[PBEsol on r2SCAN geometries] Cu on Ni's site in amorphous Ni50Ta50, mean over sites (remark: not checked against measurements; a learned potential made the glass; only 2 sites gave a value; sites were chosen for an easy hop of the host's atom): solute–vacancy binding energy for an adjacent Ni vacancy (positive = attraction) = -0.07 eV, energy barrier for hopping into an adjacent Ni vacancy = 1.46 eV
[DFT-r2SCAN] amorphous Ni50Ta50 with one Ni atom replaced by W, sample mean, one value per site (remark: not checked against measurements; a learned potential made the glass; only 2 sites gave a value; sites were chosen for an easy hop of the host's atom): solute–vacancy binding energy for an adjacent Ni vacancy (positive = attraction) = 0.19 eV